Calculations on the Pt_{Mg} defect in akimotoite (MgSiO3) (substitution level 1/8) with rev-vdW-DF2 yield a net spin moment of the cell of 1.998 μB and a largest spin moment on one atom of 1.302 μB.
With r2SCAN+D4, we obtain for Sr substituting for In in InGaZnO4 (space group R3m) (1 in 4) a net spin moment of the cell of 1 μB and a largest spin moment on one atom of 0.078 μB.